First-principles data

- amorphous indium gallium zinc oxide with an atomic ratio of In:Ga:Zn = 5:1:6, O atom (bonded to 1 In and 3 Zn; 3.10 Å from the defect) at an O vacancy holding two H (charge +2; as one H on metal and a hydroxyl; the missing O was bonded to 2 In and 1 Ga; nearest metals Ga at 1.7 Å, In at 2.1 Å, Zn at 3.2 Å, In at 3.3 Å and Zn at 3.4 Å): r²SCAN (remark: not checked against measurements; a learned potential made the glass; without the cell's charged background, about 0.2 eV higher per unit of positive charge; with the core hole its sign may differ) initial-state chemical shift of the O 1s binding energy from its mean in the defect-free film -0.20 eV, O 1s BE shift (initial state only, same atom, defective minus pristine) -0.03 eV
- elemental silicon (Fd3̄m, cubic), W interstitial at the Lomer dislocation, Burgers vector 1/2⟨110⟩, line along ⟨110⟩, glide plane (001), core structure: 5/7 ring, one defect per 15.4 Å of line: HSE06 on r²SCAN geometries (remark: the same calculation in r2SCAN missed its lab check; the crystal between the cell's cores is strongly sheared) defect–dislocation binding energy at EF = EV + 0.23 eV, positive for attraction 1.06 eV, defect–dislocation binding energy at EF = EV + 0.93 eV, positive for attraction 1.20 eV
- gaseous Si(CF3)Cl, name: chloro(trifluoromethyl)silicon: ωB97M-V//ωB97X-D3(BJ) adiabatic electron affinity 1.65 eV
- the reaction Al(CH3CH(CH2)CH3)3(g) + Rh(acac)(CO)2(g) → RhAl(s) + CH3CCC(CH3)O(g) + 3 CH3C(CH2)CH3(g) + 2 CO(g) + H2(g) + H2O(g), acac: acetylacetonate: ωB97M-V with measured sublimation enthalpies and rev-vdW-DF2's formation energy of the solid (remark: this method missed its lab check) ΔH_298K for the reaction 1.85 eV
- gaseous POBr3, name: tribromooxophosphorus: ωB97M-V//ωB97X-D3(BJ) (remark: not checked against measurements) vertical ionization potential 11.05 eV, adiabatic IP 10.56 eV, EA_v 0.95 eV, adiabatic electron affinity 2.25 eV, vertical detachment energy (VDE) of the anion 3.43 eV
- Be-alloyed rock-salt MgO containing 3 Be in place of Mg per 16 formula units, lowest arrangement found, stress-free: GGA-PBEsol (remark: not checked against measurements) formation energy from 0.812 MgO (rock salt) + 0.188 BeO (wurtzite) 222.5 meV per formula unit
- gaseous Cr(OH)2, name: dihydroxochromium: binary-encounter-Bethe (BEB) theory on Hartree-Fock orbitals with an ωB97M-V threshold (remark: not checked against measurements; Hartree-Fock's electronic state may differ from DFT's) total electron-impact ionization cross section at the peak 7.05 Å², electron energy at the peak of the ionisation cross section 96 eV
- gas-phase reaction Fe(CO)4(py) → Fe(CO)4 + pyridine, py: pyridine: CCSD(T)//PBE0-D3(BJ) (remark: a ground state's spin is unsure; a large T1 diagnostic) enthalpy of bond dissociation at 298 K 151.6 kJ mol⁻¹